MACE-MPA-0 (machine-learned potential) run on Al₃CuTa₂ [R-3m, rhombohedral] finished: E_f = -0.31 eV per atom
LDA run on AlSiTe3 [P-31m] finished: E_f = -0.27 eV per atom